When the (11-20) surface of O2-LCO (4.2 Å thick) is calculated with MACE-MPA-0 (machine-learned potential), the surface energy σ is 1.26 J/m^2.